First-principles data

1. Pb4CdSeTe4 (Imm2): SevenNet-l3i5 (machine-learned potential) V/N 34.0 Å3/atom
2. aluminum gallium nitride (AlGa3N4) (Pmm2): GFN1-xTB (tight binding) V/N 12.8 Å3/atom
3. Mn-Zn-Al compound Mn2Zn3Al3 (Pmmm): PBEsol V/N 13.4 Å3/atom
4. Si2C3 (C2/m), +2% [100] uniaxial strain: GFN1-xTB (tight binding) V/N 10.6 Å3/atom